First-principles data

Formula & Symmetry & Case & Method & Result \\
\hline
Hf3TiC2N2 & C2/m & neutral point defect N_{i}, 48 atoms/cell & DFT-PBEsol & DOS within ~0.4 eV of E_F 0.280 states/eV per atom \\
CdHgTe2 & P3121 & neutral point defect Cu_{i}, 36 atoms/cell & DFT-HSE06 & calculated largest energy gap near the Fermi level 1.127 eV; calculated electronic gap between occupied and empty levels 0.000 eV \\